| Crystal | Symmetry | Case | Theory | Formation energy [eV per atom] |
|---|---|---|---|---|
| RbTbS2 | R-3m | - | r2SCAN+rVV10 | -2.18 |
| Hg$_{7}$PtIn$_{32}$Se$_{24}$ | #1 | - | r2SCAN+rVV10 | -0.42 |
| HgTi(BO3)2 | R-3 | - | r²SCAN | -2.35 |
| Pb$_{8}$Zr$_{5}$Ti$_{3}$O$_{24}$ | #107 | ISPIN = 1 | r2SCANh | -2.64 |
| Hf$_{24}$AlGe$_{15}$ | #44 | - | r²SCAN | -0.73 |
| chalcopyrite LiInTe2 | I-42d | no spin | r2SCAN+rVV10 | -0.75 |
| YPt$_{2}$Si$_{2}$ | #129 | - | r2SCAN+rVV10 | -1.17 |
| LiSn3Te4 | Cmmm | - | r2SCAN+rVV10 | -0.43 |